Calculated properties

At the SevenNet-0 (machine-learned potential) level, CNVW in Amm2 shows a formation energy of -0.40 eV/atom.
According to DFT (PBEsol), La2P in Pnnm has a formation energy of -0.94 eV/atom.
According to r2SCAN meta-GGA, AlNTi<sub>2</sub> in P6<sub>3</sub>/mmc has a formation energy of -1.30 eV/atom.
At the vdW-DF3-opt2 level, AlGaNP in Pmn2<sub>1</sub> (remark: doubtful: it includes the strain energy of another functional's geometry) shows a formation energy of -0.50 eV/atom.